First-principles data

Formula & Symmetry & Case & Theory & min. optical phonon freq. at Γ (imag. as negative) [cm-1] \\
\hline
C4H6N2Te2Ge & Pmmn & at 2 GPa & r2SCAN+D3(BJ) & 26.98 \\
Ag2SrTe2 & I4/mmm, #139 & - & HISS & 55.57 \\